Calculated properties

monoclinic ZrO2 [P21/c], vacancy on O's site, threefold O site, neutral
functional: DFT-PBEsol
remark: a lower structure may have been missed; this charge state may not be the stable one
distance from the vacant site to Zr (the nearest Zr): 2.02 Å
distance from the vacant site to Zr (the 2nd nearest Zr): 2.06 Å
distance from the vacant site to Zr (the 3rd nearest Zr): 2.17 Å
distance from the vacant site to O (the nearest O): 2.46 Å
distance from the vacant site to O (the 2nd nearest O): 2.53 Å